{"compound": "ordered Pb2Hf0.5Ti0.5SnO6", "space_group": "I4mm, tetragonal", "method": "DFT-PBEsol", "remark": "doubtful: the cell and its end members may not have kept one structure", "alloy formation enthalpy from the P4mm parent compounds Pb2TiSnO6 and Pb2HfSnO6 [meV per atom]": -0.014}